rhombohedral TiBaO₃ (space group R3m, #160) | DFT (PBE) | energy relative to the Pm-3m phase: -14.32 meV/atom